r2SCAN molecular dynamics run on initially bare TiN(100), with N replaced by O at 11.2 per nm², recoil ejection of Ti from the surface, kick along the outward normal to the Ti atom, which has 5 Ti-O bonds to the surface and lies 0.88 Å below the highest atom, 0.71 nm² cell at 0 K, one trajectory after a recoil of 5.955 eV finished: E⊥(Ti) at t = 10.56 fs = 5.22 eV, E⊥(Ti) at t = 22.78 fs = 4.28 eV, E⊥(Ti) at t = 36.54 fs = 3.13 eV, E⊥(Ti) at t = 49.93 fs = 2.30 eV, E⊥(Ti) at t = 69.58 fs = 1.54 eV, E⊥(Ti) at t = 92.04 fs = 0.98 eV